Simulation summary

r2SCAN+rVV10 predicts that Pbam Bi2Al4O9(010) on I-42d CuInS2(110) has a work of separation of 0.412 J/m², a shortest distance across of 2.12 Å and an interface dipole of -1.59 eV. r2SCAN+rVV10 predicts that a cubic CaO(100)/rhombohedral AlF3(01-12) junction has a work of separation of 0.360 J/m², a shortest distance across of 2.39 Å and an interface dipole of -0.0130 eV. r2SCAN+rVV10 predicts that Fd-3m Si(110) on Pna21 LiB3O5(100) has a work of separation of 1.47 J/m², a shortest distance across of 1.71 Å and an interface dipole of 1.77 eV. r2SCAN+rVV10 gives a monoclinic ZrSe3(001)/TiO2(100) [P42/mnm] junction a work of separation of 0.239 J/m², a shortest distance across of 3.05 Å and an interface dipole of -0.308 eV. r2SCAN+rVV10 gives a β-BaB2O4(11-20)/cubic SrCl2(111) junction a work of separation of 0.605 J/m², a shortest distance across of 2.42 Å and an interface dipole of -1.69 eV. r2SCAN+rVV10 predicts that a cubic TiC(100)/rhombohedral Bi4Se3(0001) junction has a work of separation of 0.568 J/m², a shortest distance across of 2.66 Å and a contact potential of 0.170 eV. r2SCAN+rVV10 predicts that a tetragonal InBi(001)/fcc Cu(100) junction has a work of separation of 1.31 J/m², a shortest distance across of 2.77 Å and a contact potential of 0.0410 eV. r2SCAN+rVV10 predicts that a rhombohedral RbLuS2(0001)/cubic GaP(110) junction, fit 3 has a work of separation of 0.309 J/m², a shortest distance across of 3.33 Å and an interface dipole of -3.05 eV. r2SCAN+rVV10 predicts that a half-Heusler LiZnP(110)/tetragonal Cu2ZnGeSe4(001) junction has a work of separation of 0.628 J/m², a shortest distance across of 2.27 Å and an interface dipole of -0.401 eV. r2SCAN+rVV10 gives R-3 ZnPdF6(01-12) on R3m InGaZnO4(11-20) a work of separation of 0.753 J/m², a shortest distance across of 1.84 Å and an interface dipole of 1.42 eV. r2SCAN+rVV10 predicts that a cubic ErAuSn(110)/tetragonal AlInP2(112) [zincblende (110)] junction has a work of separation of 1.55 J/m², a shortest distance across of 2.56 Å and an interface dipole of -0.507 eV. r2SCAN+rVV10 gives a CsCl-type NdZn(111)/fcc Co(111) junction a work of separation of 3.28 J/m², a shortest distance across of 2.48 Å and a contact potential of -1.22 eV.